Calculated properties

According to evGW0@r²SCAN, aluminum niobate in P2/c (+2% biaxial strain in the (100) plane) has a computed energy gap of 5.1 eV.

At the DFT (r2SCAN) level, CsAgPo in P4/nmm (+3% biaxial strain in the (001) plane) shows a computed energy gap of 0.9 eV.

According to DD-r²SCANH, CaHgO2 in R-3m (+4.5% uniaxial strain along [11-20], other dimensions held) has a computed energy gap of 4.8 eV.

According to DSH, Si2ZrTiO8 in Cmm2 has a computed energy gap of 4.7 eV.

At the OFR2 level, Nb3CoIr2Al6 in Cmmm shows a computed energy gap of 0.0 eV.

According to mBEEF, La2GaSi3 in Pmm2 has a computed energy gap of 0.0 eV.

At the hybrid DFT (HSE06) level, Ba4SiGeS4Se4 in Pm shows a computed energy gap of 3.2 eV.

According to MS-B86bl, CsCuC2 in P42/mmc (+1.5% uniaxial strain along [110]) has a computed energy gap of 2.0 eV.